First-principles data

We ran MACE-MPA-0 (machine-learned potential) on the (010) surface of Cd3HgS3Se in Cm (6.3 Å film) and found that its γ_surf is 0.26 J/m².

We ran r²SCAN+SOC on a Ta₉Nb₂(001) slab in C2/m, no. 12 (10.9 Å slab) and found that its γ_surf is 2.97 J/m².

We ran r²SCAN on the (110) surface of FeCoNi4 in Pmm2 (6.0 Å film) and found that its γ_surf is 2.20 J/m².

When the (001) surface of Pd2InSb in P21/c (12.3 Å film) is calculated with PET-MAD-S 1.6 (machine-learned potential), the γ_surf is 1.16 J/m².